Simulation summary

Calculations on Ga3AlN4 (Cm) (+2% biaxial strain in the (001) plane) with PET-OMat-S (machine-learned potential) yield an average volume per atom of 11.8 Å^3/atom. Calculations on C15 ZrMn2 (Fd-3m) with PET-OMat-S (machine-learned potential) yield an average volume per atom of 14.5 Å^3/atom. With PET-OMat-S (machine-learned potential), we obtain for TaNb2V3N6 (Pm, no. 6) an average volume per atom of 9.9 Å^3/atom. With DFT (PBEsol), we obtain for Bi2OSeCl2 (P-4m2, no. 115) (in the Bi2OSCl2 lattice) (remark: without LO-TO splitting) a highest optical phonon frequency at Γ of 263 cm⁻¹. Calculations on cubic lithium sulfide (+2% equibiaxial strain in (001)) with GW (G₀W₀@PBE) yield a calculated E_gap of 4.88 eV. With DFT-LDA, we obtain for a sheet of HfSeTe (+4.8% biaxial strain in its plane) (remark: doubtful) an electron affinity (EA) of 4.99 eV. With HSE06@PBE, we obtain for Zn3S2Se (P3m1, no. 156) (+2.4% equibiaxial strain in (0001)) a calculated E_gap of 2.50 eV. Calculations on PZT 50/50 (Fm-3m, no. 225) with DFT (PBEsol) yield an E_f of -2.47 eV per atom. With DFT (PBE), we obtain for Li5Sb (R32, no. 155) a density of states N(E) averaged over approximately EF ± 0.2 eV of 0.401 states/eV per atom. Calculations on Fe3In2 (R-3m, no. 166) with PET-OMat-S (machine-learned potential) yield a Hill shear modulus of 34.26 GPa, a Young's modulus (Voigt–Reuss–Hill average) of 90.67 GPa, a C11 of 154.6 GPa, a C12 of 85.59 GPa, a C13 of 39.56 GPa and a C33 of 141.2 GPa. With DFT (PBEsol), we obtain for 2-manganese tetraphosphide a relative energy vs. the I4/mmm polymorph of -571.2 meV per atom. Calculations on an atomically thin sheet of ZrSSe (isotropic in-plane strain of -0.8%) with WC yield a calculated E_gap of 0.47 eV. Calculations on B2NP (R3m, no. 160) with DFT (PBEsol) yield a Hill shear modulus of 190.4 GPa, a Young's modulus (Voigt–Reuss–Hill average) of 442.2 GPa, a C11 of 445.9 GPa, a C12 of 91.62 GPa, a C13 of 72.52 GPa and a C33 of 605.3 GPa. Calculations on Pt2LiIn (P4/mmm, no. 123) with MACE-MPA-0 (machine-learned potential) yield a Hill shear modulus of 54.32 GPa, a Young's modulus (Voigt–Reuss–Hill average) of 142.3 GPa, a C11 of 186.2 GPa, a C12 of 99.84 GPa, a C13 of 98.75 GPa and a C33 of 160.7 GPa. With DFT (PBEsol), we obtain for Zn2SO (Cm, no. 8) (sheared by +1.5% between the [001] and [100] axes) an effective mass of electrons of 0.16 m_e. With DFT (PBE), we obtain for tetragonal perovskite barium titanate (-2.4% equibiaxial strain in (110)) a unit-cell edge length a of 3.962 angstrom, a unit-cell edge length c of 4.102 angstrom, a density ρ of 6.016 g/cm³, a nearest-neighbor distance averaged over all atoms of 2.079 angstrom, a shortest Ba–neighbor distance in the first coordination shell of 2.754 angstrom and a largest Ba–ligand distance in the first coordination shell of 2.919 angstrom. Experiment gives unstrained BaTiO3 (P4mm) a density of 6 g/cm³ (300 K). Experiment gives unstrained BaTiO3 (perovskite, P4mm) a = 3.994 Å.